First-principles data

1. Sr2Sb2Te (I4/mmm), (1 0 1) facet, 12.5 Å film: r²SCAN surface energy per unit area 0.38 J/m^2